DFT results

MnRhAl2 (space group I4/mmm, tetragonal) by r2SCAN -> heat of formation -0.69 eV per atom
ZnPdO3 (space group R3c, rhombohedral) by vdW-DF-cx -> heat of formation -0.85 eV per atom
Rb2TlSb3 (space group R3m, rhombohedral) by r²SCAN+rVV10 -> heat of formation -0.38 eV per atom
LaYO3 (space group R-3, rhombohedral) by r2SCAN -> heat of formation -3.72 eV per atom
LaMoN3 (space group R3c) by r²SCAN+D4 -> heat of formation -1.17 eV per atom
Ta3Co8Si3 (space group Fm-3m, cubic), without spin polarization by r2SCAN -> heat of formation -0.35 eV per atom
BaCoN (space group Pnma, orthorhombic) by r2SCAN -> heat of formation -0.55 eV per atom
orthorhombic NaClO4 (space group Cmcm) by r²SCAN0 -> heat of formation -0.62 eV per atom [observed: formation enthalpy -383.3 kJ/mol, or -0.6621 eV/atom (298 K)]
Fe3O4 (space group P41, tetragonal) by r²SCAN+U -> heat of formation -1.66 eV per atom [observed: Fe3O4 (magnetite, Fd-3m): formation enthalpy -1118 kJ/mol (298 K)]
Mn2Ir (space group Cmmm, orthorhombic) by r2SCAN -> heat of formation -0.42 eV per atom
SrSnN2 (space group I-42d, tetragonal) by HSE06 -> heat of formation -0.32 eV per atom
PbBiAuO2 (space group Cmcm) by r²SCAN+rVV10 -> heat of formation -0.84 eV per atom